Simulation summary

compound  space group  functional  remark  ratio of bulk to shear moduli (K/G)  compressional wave velocity [km s⁻¹]  transverse sound velocity [km s⁻¹]  average elastic wave velocity v$_{m}$ [km s⁻¹]  Debye temperature [K]  glass limit of κ$_{lat}$ [W m⁻¹ K⁻¹]
Sc$_{8}$Ru$_{2}$Zn  Imm2  r²SCAN  metallic, and in good metals electrons carry most of the heat  3.05  5.06  2.42  2.72  296  0.73
Sr$_{5}$SnS$_{6}$  C2/m  r²SCAN+rVV10  -  1.64  5.10  2.96  3.28  326  0.68
Ti$_{3}$Rh  Immm  r²SCAN  metallic, and in good metals electrons carry most of the heat  2.20  6.11  3.25  3.64  433  1.1
edgarbaileyite (Hg$_{6}$Si$_{2}$O$_{7}$)  -  r²SCAN  -  2.84  3.36  1.65  1.85  214  0.56
CoIn$_{8}$  P$\bar{6}$2m  r²SCAN  metallic, and in good metals electrons carry most of the heat  2.81  3.04  1.50  1.68  175  0.41
MnPt$_{2}$O$_{6}$  P$\bar{3}$1m  r²SCAN  -  1.88  6.22  3.47  3.86  532  1.6
Li2Mg[B6O7(OH)6]2·2H2O  P-1  r²SCAN+rVV10  -  1.55  5.44  3.20  3.55  517  1.6
Fe$_{2}$VTe$_{4}$  C2/m  r²SCAN  metallic, and in good metals electrons carry most of the heat  1.86  2.51  1.40  1.56  157  0.34
Gd$_{2}$Te$_{4}$O$_{11}$  C2/c  r²SCAN  -  1.51  4.11  2.44  2.70  327  0.83
Ca2Rh3CuGe4  P-4m2  r²SCAN  metallic, and in good metals electrons carry most of the heat  4.67  4.62  1.89  2.14  243  0.68
PdPtAgAu  R3m  r²SCAN  metallic, and in good metals electrons carry most of the heat  3.63  3.90  1.75  1.97  233  0.64
SrAgMnTe$_{3}$  P2$_{1}$/m  r²SCAN+rVV10  metallic, and in good metals electrons carry most of the heat  3.49  2.85  1.30  1.46  144  0.33
C10H12F2O2S  P21  r²SCAN+rVV10  -  2.80  3.50  1.72  1.93  275  0.88
MgHfIrIn  P4mm  r²SCAN  -  1.63  3.75  2.18  2.42  271  0.64
Ba$_{3}$Ni$_{6}$V$_{2}$O$_{8}$(AsO$_{4}$)$_{4}$  P1  r²SCAN+U  -  1.58  5.05  2.96  3.28  417  1.1
Ti$_{6}$Ni$_{5}$Ga  P$\bar{1}$  r²SCAN  metallic, and in good metals electrons carry most of the heat  3.24  5.80  2.71  3.05  379  1.1